| formula | symmetry | case | functional | density of states within about 0.4 eV of the Fermi energy [states/eV per atom] |
|---|---|---|---|---|
| Ga3B5N4As4 | No. 8 | Vac_N[0] center (site 1 of 4), 32 atoms per supercell | HSE | 0.065 |
| Ti2Zr2Se5Te3 | No. 1 | Vac_Zr[0] center (next to 4 Se and 2 Te), 36 atoms per supercell | r²SCAN+D3(BJ) | 0.302 |